Computed values

Antisite boron on the nitrogen sublattice in h-BN (space group #194) (at the measured lattice, charge +1, spin 1/2, about C1 symmetry, nucleus: B with 3 B at 1.69 to 1.83 Å and 1 N at 1.77 Å, part of the defect and with the most spin) was studied in PBEsol on HSE06 geometries (remark: the state is in doubt), where its isotropic ¹¹B hyperfine coupling a equals 14.0 MHz, its axial ¹¹B hyperfine coupling b (A∥ = a + 2b) equals 30.2 MHz, its quadrupole coupling eQVzz/h of ¹¹B equals -3.27 MHz and its net spin on the atom (in its Voronoi cell) equals 0.359 electrons.